H-terminated Si(110) (one H per top-layer Si atom) vs. amorphous SiO2 with 4.1 OH/nm², initial uptake of Mo(CO)6 with no inhibitor, precursor supplied at 10 Pa / transition-state theory on rev-vdW-DF2//r²SCAN+rVV10 (no better than guessing on published processes) (remark: this method missed its lab check on sticking probabilities; first steps on ideal surfaces, not a film's selectivity; one patch of a glass that a learned potential made; the slab has a lower form; this approach missed its lab check on selectivity) / uptake-rate ratio, H-terminated Si(110) over SiO2, as log10, at 150 °C: -7.0 / uptake-rate ratio, H-terminated Si(110) over SiO2, as log10, at 250 °C: -5.5 / uptake-rate ratio, H-terminated Si(110) over SiO2, as log10, at 350 °C: -4.4